Simulation summary

alpha-aluminum(III) oxide, silicon-vacancy pair (Si_Al–v_Al), charge -1, spin 1/2, about C1 symmetry, nucleus: O with 3 Al at 1.87 to 1.99 Å, with the most spin by r²SCAN on HSE06 geometries → ¹⁷O quadrupolar coupling constant C_Q -11.1 MHz, Voronoi atomic spin population ρ 0.704 electrons
α-quartz SiO2 (P3221), Al on Si's site next to C on Si's site, charge 0, spin 1/2, about C1 symmetry, nucleus: O with 2 Si at 1.61 to 1.62 Å, 2.53 Å from the atom with the most spin by r²SCAN on HSE06 geometries → ¹⁷O quadrupolar coupling constant C_Q -4.66 MHz, Voronoi atomic spin population ρ 0.056 electrons
baddeleyite-type hafnium(IV) oxide, sulfur at the oxygen position (S_O), charge -1, spin 1/2, on the O site with 3 Hf at a mean 2.08 Å, about C1 symmetry, nucleus: O with 4 Hf at 2.13 to 2.27 Å, 2.14 Å from the atom with the most spin by r²SCAN on HSE06 geometries → ¹⁷O quadrupolar coupling constant C_Q -0.28 MHz, Voronoi atomic spin population ρ 0.071 electrons